First-principles data

1. tetragonal ordered In<sub>0.875</sub>Ga<sub>0.125</sub>As (I-4m2), substitutional zinc on the indium site (site 3 of 3), 1 out of 14: SG4 ΔE<sub>sub</sub> 0.46 eV
2. δ-MoN (P6<sub>3</sub>mc), substitutional silver on the molybdenum site (site 1 of 2), 1 out of 16: DFT (LDA) (remark: doubtful: it includes the strain energy of another functional's geometry) ΔE<sub>sub</sub> 4.56 eV
3. TaNb (Fd-3m), Hf substituting for Nb, 1 in 16: DFT-r2SCAN ΔE<sub>sub</sub> 0.31 eV
4. monoclinic AgAlSe<sub>2</sub>O<sub>8</sub> (C2/m), substitutional tantalum on the selenium site, 1 out of 8: r2SCAN+D3(BJ) ΔE<sub>sub</sub> -6.29 eV
5. tetragonal Sc₂Rh₅CuB₂ (P4/mbm), Fe atom occupying a Cu lattice site (Fe(Cu)), 1 of 4 replaced: DFT-r2SCAN ΔE<sub>sub</sub> -0.33 eV
6. cubic CaB<sub>12</sub>Sn (Fm-3m), substitutional nitrogen on the boron site, 1 out of 48: DFT-r2SCAN ΔE<sub>sub</sub> 1.88 eV
7. trigonal MgScPt (P31m), substitutional gold on the platinum site (next to 6 Mg and 3 Sc), 1 out of 18: DFT (LDA) (remark: doubtful: it includes the strain energy of another functional's geometry) ΔE<sub>sub</sub> 0.87 eV
8. D011 NiAl<sub>3</sub>, substitutional palladium on the nickel site, 1 out of 8: DFT-PBEsol ΔE<sub>sub</sub> -0.21 eV